Simulation summary

vacant O site near the interface of orthorhombic-phase Hf0.5Zr0.5O2(100) on amorphous SiO2, 5.0 Å into the amorphous SiO2 from interface 1, total charge 0, reaction: Si-Si + H2O → Si-OH + H-Si | r2SCAN meta-GGA (remark: one path at one site in one model; may include a change elsewhere in the stack; the products have a lower arrangement; not checked against measurements) | energy of the final state relative to the neutral site alone and H2O in the gas: -1.66 eV
normal Si-O bond near the amorphous SiO2/amorphous InGaZnO4 interface (model 2), 0.8 Å into the amorphous SiO2 from interface 2, total charge 0, reaction: Si-O + H2O → Si-OH + H-O | RPBE (remark: one path at one site in one model; an end point may not be fully relaxed; the path dips below its end; not checked against measurements) | energy of the final state relative to the neutral site alone and H2O in the gas: 1.45 eV
regular Si-O bond near the interface of SiO2 on Si(001), 0.7 Å into the amorphous SiO2 from interface 1, total charge 0, reaction: among the atoms of Si-O + H2O, a step that breaks O-H and forms Si-O and O-H | RPBE (remark: one path at one site in one model; not checked against measurements) | energy of the final state relative to the neutral site alone and H2O in the gas: 1.51 eV
intact Ga–O bond near the amorphous Al2O3/amorphous In3GaZn2O8 interface, 0.4 Å into the amorphous Al2O3 from interface 1, total charge 0, reaction: Ga-O + H2O → Ga-OH + H-O | HSE06 hybrid DFT (remark: one path at one site in one model; the end is hardly a minimum; the products have a lower arrangement; not checked against measurements) | energy of the final state relative to the neutral site alone and H2O in the gas: 0.89 eV
regular As-As bond near the Al2O3/As-terminated In0.5Ga0.5As(001) interface, 1.2 Å into the In0.5Ga0.5As from interface 2, the lower As-terminated (001) face of In0.5Ga0.5As against Al2O3, total charge 0, reaction: As-As + H2O → As-OH + H-As | RPBE (remark: one path at one site in one model; an end point may not be fully relaxed; not checked against measurements) | energy of the final state relative to the neutral site alone and H2O in the gas: 1.14 eV
vacant O site near the junction of Si4O5N2 with the (001) surface of Si, 0.3 Å into the amorphous Si4O5N2 from interface 1, total charge 0, reaction: Si-Si + H2O → Si-OH + H-Si | r2SCAN+rVV10 (remark: one path at one site in one model; an end point may not be fully relaxed; the path dips below its end; not checked against measurements) | energy of the final state relative to the neutral site alone and H2O in the gas: 0.48 eV
regular Si-N bond near the interface of Si3N4 on the polar faces of GaN, 1.1 Å into the amorphous Si3N4 from interface 2, the N face, (000-1), of GaN against Si3N4, total charge 0, reaction: Si-N + H2O → Si-OH + H-N | r2SCAN+rVV10 (remark: one path at one site in one model; the bonds that change differ from those named; an end point may not be fully relaxed; may include a change elsewhere in the stack; the path dips below its end; not checked against measurements) | energy of the final state relative to the neutral site alone and H2O in the gas: -0.49 eV